Calculated properties

Within DFT (r2SCAN), HgCrTeO6 (C2/c) is found to have a nearest neighbours (Cr–O) of 1.86 Å, a nearest neighbours (Te–O) of 1.92 Å and a nearest neighbours (Hg–O) of 2.07 Å.
Within r²SCAN+rVV10, K2AgPu2S6 (C2/m, no. 12) is found to have a nearest neighbours (Ag–S) of 2.55 Å, a nearest neighbours (Pu–S) of 2.65 Å and a nearest neighbours (K–S) of 3.13 Å.
MnWO3Cl2 (Cmcm, no. 63) was studied in r²SCAN+U, where its nearest neighbours (W–O) equals 1.73 Å, its nearest neighbours (Mn–O) equals 2.10 Å and its nearest neighbours (Mn–Cl) equals 2.54 Å.
KInSb (C2/m, no. 12) was studied in r²SCAN+rVV10, where its nearest neighbours (In–Sb) equals 2.91 Å and its nearest neighbours (K–Sb) equals 3.41 Å.
Within DFT (r2SCAN), Mg6PtGa (I4/mmm) is found to have a nearest neighbours (Mg–Ga) of 2.79 Å, a nearest neighbours (Mg–Pt) of 2.79 Å and a nearest neighbours (Mg–Mg) of 2.99 Å.
Within r²SCAN+rVV10, C14H20CoN8O8 (P-1, no. 2) is found to have a nearest neighbours (O–H) of 0.97 Å, a nearest neighbours (C–H) of 1.08 Å, a nearest neighbours (N–N) of 1.17 Å, a nearest neighbours (C–O) of 1.25 Å, a nearest neighbours (C–N) of 1.34 Å and a nearest neighbours (C–C) of 1.37 Å.
Ga2AsSe4 (P4/nnc, no. 126) was studied in r²SCAN+rVV10, where its nearest neighbours (Ga–Se) equals 2.41 Å and its nearest neighbours (As–As) equals 2.70 Å.
Y6Au5Zn (Cmmm, no. 65) was studied in DFT (r2SCAN), where its nearest neighbours (Y–Au) equals 2.98 Å and its nearest neighbours (Y–Zn) equals 3.11 Å.
Within r²SCAN+rVV10, Na3DyBr6 (R3, no. 146) is found to have a nearest neighbours (Dy–Br) of 2.78 Å and a nearest neighbours (Na–Br) of 2.88 Å.
Cu2HgI5 (P1, no. 1) was studied in r²SCAN+rVV10, where its nearest neighbours (Cu–I) equals 2.54 Å and its nearest neighbours (Hg–I) equals 2.70 Å.
Within r²SCAN+rVV10, KGdMgTe3 (Cmcm, no. 63) is found to have a nearest neighbours (Mg–Te) of 2.75 Å, a nearest neighbours (Gd–Te) of 3.12 Å and a nearest neighbours (K–Te) of 3.54 Å.
Within r²SCAN+rVV10, C10H16O4 (P-1) is found to have a nearest neighbours (H–O) of 0.98 Å, a nearest neighbours (C–H) of 1.09 Å, a nearest neighbours (C–O) of 1.40 Å and a nearest neighbours (C–C) of 1.52 Å.
La3CoBi (Pm, no. 6) was studied in r²SCAN+rVV10, where its nearest neighbours (Co–Co) equals 2.30 Å, its nearest neighbours (La–Co) equals 2.40 Å and its nearest neighbours (La–Bi) equals 3.41 Å.
MnZn2Ga (P4/mmm) was studied in DFT (r2SCAN), where its nearest neighbours (Mn–Ga) equals 2.67 Å and its nearest neighbours (Zn–Zn) equals 2.67 Å.
Within DFT (r2SCAN), BiCmO3 (C2/m, no. 12) is found to have a nearest neighbours (Bi–O) of 2.18 Å and a nearest neighbours (Cm–O) of 2.38 Å.
Li4Y3SbSe8 (R-3m, no. 166) was studied in DFT (r2SCAN), where its nearest neighbours (Li–Se) equals 2.84 Å, its nearest neighbours (Sb–Se) equals 2.86 Å and its nearest neighbours (Y–Se) equals 2.86 Å.
Within DFT (r2SCAN), YNiIr (Imma, no. 74) is found to have a nearest neighbours (Ni–Ni) of 2.52 Å, a nearest neighbours (Ni–Ir) of 2.59 Å and a nearest neighbours (Y–Ir) of 2.99 Å.
BaPbBr2F2 (P4mm, no. 99) was studied in DFT (r2SCAN), where its nearest neighbours (Pb–F) equals 2.59 Å, its nearest neighbours (Ba–F) equals 2.64 Å, its nearest neighbours (Pb–Br) equals 3.28 Å and its nearest neighbours (Ba–Br) equals 3.34 Å.
Within DFT (r2SCAN), Sc4Pd5Zn (P4/mmm, no. 123) is found to have a nearest neighbours (Pd–Zn) of 2.70 Å and a nearest neighbours (Sc–Pd) of 2.80 Å.
Within DFT (r2SCAN), PbAt4O12 (P-1, no. 2) is found to have a nearest neighbours (At–O) of 1.91 Å and a nearest neighbours (Pb–O) of 2.15 Å.
Within r²SCAN+rVV10, Cs2Hg2SnCl4 (I4/mmm) is found to have a nearest neighbours (Sn–Cl) of 2.75 Å, a nearest neighbours (Hg–Hg) of 2.76 Å and a nearest neighbours (Cs–Cl) of 3.59 Å.
RbPu(SO4)2 (P2/c) was studied in DFT (r2SCAN), where its nearest neighbours (S–O) equals 1.45 Å, its nearest neighbours (Pu–O) equals 2.39 Å and its nearest neighbours (Rb–O) equals 2.99 Å.
RbK2CeF8 (I-4m2, no. 119) was studied in DFT (r2SCAN), where its nearest neighbours (Ce–F) equals 2.27 Å, its nearest neighbours (K–F) equals 2.72 Å and its nearest neighbours (Rb–F) equals 2.79 Å.
Sm9Sb5O5 (P4/n, no. 85) was studied in DFT (r2SCAN), where its nearest neighbours (Sm–O) equals 2.24 Å and its nearest neighbours (Sm–Sb) equals 3.16 Å.
BaCu4S4 (I4/m) was studied in DFT (r2SCAN), where its nearest neighbours (Cu–S) equals 2.27 Å and its nearest neighbours (Ba–S) equals 3.27 Å.
Ba2Pt6ZnGe (C2/m, no. 12) was studied in DFT (r2SCAN), where its nearest neighbours (Pt–Ge) equals 2.46 Å, its nearest neighbours (Pt–Zn) equals 2.58 Å and its nearest neighbours (Ba–Pt) equals 3.22 Å.
Ir2(SO4)3 (R-3, no. 148) was studied in DFT (r2SCAN), where its nearest neighbours (S–O) equals 1.47 Å and its nearest neighbours (Ir–O) equals 2.02 Å.
Within DFT (r2SCAN), Ce3W2N6 (I4/mmm, no. 139) is found to have a nearest neighbours (W–N) of 1.97 Å and a nearest neighbours (Ce–N) of 2.32 Å.
MgIr2Sn (Fm-3m, no. 225) was studied in DFT (r2SCAN), where its nearest neighbours (Ir–Sn) equals 2.73 Å and its nearest neighbours (Mg–Ir) equals 2.73 Å.
Within r²SCAN+rVV10, BaThTe4 (C2/m, no. 12) is found to have a nearest neighbours (Te–Te) of 2.78 Å, a nearest neighbours (Th–Te) of 3.19 Å and a nearest neighbours (Ba–Te) of 3.51 Å.
Ni12SnB5 (Immm, no. 71) was studied in DFT (r2SCAN), where its nearest neighbours (B–B) equals 1.77 Å, its nearest neighbours (Ni–B) equals 1.97 Å and its nearest neighbours (Ni–Sn) equals 2.50 Å.
Ca4La2Sb3O2 (I4/mmm, no. 139) was studied in r²SCAN+rVV10, where its nearest neighbours (La–O) equals 2.36 Å, its nearest neighbours (Ca–O) equals 2.40 Å, its nearest neighbours (Ca–Sb) equals 3.15 Å and its nearest neighbours (La–Sb) equals 3.36 Å.